Calculated properties

amorphous InGaZnO4 of low density (5.24 g/cm³), O atom (bonded to 1 In, 1 Ga and 1 Zn at 1.80 to 2.06 Å), defect-free, quenched sample 4 / r2SCAN (remark: such values missed their lab check; a learned potential made the glass) / ¹⁷O NMR quadrupolar coupling parameter C_Q 5.04 MHz / quadrupolar asymmetry parameter η$_Q$ 0.31